Relaxed structures from a DFT study of the reaction RhCl(CO)2* → RhCl(CO)* + CO* on Al/Rh-terminated RhAl(110) precovered with 11.9 H per nm²

They can include metastable forms and reference structures, such as a clean host or a free molecule. Learned potentials proposed many of the starting structures, and made any amorphous part.

A slab (Al32H12Rh32), relaxed in rev-vdW-DF2 with the first 32 atoms held:
76
Lattice="10.3569 0 0 -3.4523 9.7646 0 0 0 22.5" pbc="T T F"
Rh 0.863 1.221 6
Al 3.452 1.221 6
Rh 6.042 1.221 6
Al 8.631 1.221 6
Al 0 3.662 6
Rh 2.589 3.662 6
Al 5.178 3.662 6
Rh 7.768 3.662 6
Rh -0.863 6.103 6
Al 1.726 6.103 6
Rh 4.315 6.103 6
Al 6.905 6.103 6
Al -1.726 8.544 6
Rh 0.863 8.544 6
Al 3.452 8.544 6
Rh 6.042 8.544 6
Al 0 0 8.114
Rh 2.589 0 8.114
Al 5.178 0 8.114
Rh 7.768 0 8.114
Rh -0.863 2.441 8.114
Al 1.726 2.441 8.114
Rh 4.315 2.441 8.114
Al 6.905 2.441 8.114
Al -1.726 4.882 8.114
Rh 0.863 4.882 8.114
Al 3.452 4.882 8.114
Rh 6.042 4.882 8.114
Rh -2.589 7.324 8.114
Al 0 7.324 8.114
Rh 2.589 7.324 8.114
Al 5.179 7.324 8.114
Rh 0.893 1.196 10.21
Al 3.45 1.218 10.222
Rh 6.015 1.24 10.211
Al 8.636 1.233 10.214
Al -0.014 3.643 10.23
Rh 2.579 3.664 10.248
Al 5.169 3.668 10.22
Rh 7.729 3.687 10.211
Rh -0.833 6.079 10.201
Al 1.728 6.103 10.244
Rh 4.313 6.109 10.239
Al 6.903 6.11 10.212
Al -1.728 8.534 10.214
Rh 0.865 8.541 10.239
Rh 6.045 8.542 10.194
Al 3.464 8.562 10.238
Rh 9.486 2.442 12.215
Al 5.211 0.004 12.348
Rh 7.849 0.052 12.267
Rh 4.319 2.433 12.332
Rh 6.045 4.884 12.34
Rh 7.738 7.329 12.251
Rh -0.883 9.755 12.34
Al 1.692 2.434 12.368
Al 6.92 2.427 12.38
Rh 0.827 4.877 12.359
Al 3.451 4.898 12.365
Al 8.621 4.888 12.357
Al -0.041 7.311 12.365
Rh 2.607 7.346 12.353
Al 5.199 7.38 12.394
Al 6.894 9.762 12.404
H 1.736 0.613 13.599
H 7.596 1.083 13.598
H 5.136 1.752 13.578
H 3.513 3.081 13.592
H 1.432 4.002 13.609
H 6.935 4.288 13.579
H 0.031 5.545 13.613
H 5.254 5.474 13.626
H 3.339 6.627 13.617
H 1.981 8.203 13.603
H -0.132 9.048 13.6
H -1.945 6.809 13.652
